Calculated properties

With HSE, we obtain for rhombohedral Al<sub>2</sub>Co<sub>3</sub>Mo<sub>3</sub>(10-10) in No. 155 (t<sub>film</sub> = 4.0 Å) a DOS near E<sub>F</sub> (about ±0.2 eV) of 0.603 states/eV per atom. Calculations on Nb4RhPt3 in P4/mmm with GGA-PBEsol yield a DOS near E<sub>F</sub> (about ±0.2 eV) of 0.700 states/eV per atom, a shear modulus (VRH average) of 118.9 GPa, a VRH Young's modulus of 308.3 GPa, an elastic modulus C<sub>11</sub> of 458.7 GPa, an elastic modulus C<sub>12</sub> of 108.2 GPa and an elastic modulus C<sub>13</sub> of 175.7 GPa. Calculations on tetragonal Ga<sub>5</sub>YLa<sub>4</sub>(101) in No. 123 (t<sub>film</sub> = 14.4 Å) with HSE12s yield a DOS near E<sub>F</sub> (about ±0.2 eV) of 0.565 states/eV per atom. With LDA, we obtain for tetragonal CoHf<sub>2</sub>Ge<sub>2</sub>(100) in No. 127 (t<sub>film</sub> = 12.4 Å) a DOS near E<sub>F</sub> (about ±0.2 eV) of 0.424 states/eV per atom. Calculations on the (010) surface of Cu4Al in P21/m (8.3 Å film) with HSE yield a DOS near E<sub>F</sub> (about ±0.2 eV) of 0.270 states/eV per atom. With GGA-PBEsol, we obtain for the (110) surface of Ta3W5 in P4/mmm (4.5 Å film) a DOS near E<sub>F</sub> (about ±0.2 eV) of 1.402 states/eV per atom. Calculations on the (11-20) surface of YNi4ZnSn2 in R-3m (8.4 Å film) with LDA yield a DOS near E<sub>F</sub> (about ±0.2 eV) of 0.696 states/eV per atom. With r²SCAN, we obtain for orthorhombic Ni<sub>5</sub>Ge(010) in No. 65 (t<sub>film</sub> = 5.2 Å) a DOS near E<sub>F</sub> (about ±0.2 eV) of 0.926 states/eV per atom, a spin polarization near E<sub>F</sub> of -61.14 % and a largest atomic spin magnetic moment of 0.460 μB.